Calculated properties

hafnon (HfSiO4), substitutional N on the O site next to an O vacancy defect (N_O–v_O), charge 0, spin 1/2, about Cs symmetry, nucleus: Si with 4 O at 1.63 to 1.65 Å, 5.5 Å from the atom with the most spin
functional: HSE06
remark: this charge is never the stable one; the isotropic part lacks core polarization
isotropic ²⁹Si hyperfine coupling a: -11.7 MHz
axial ²⁹Si hyperfine coupling b (A∥ = a + 2b): -0.51 MHz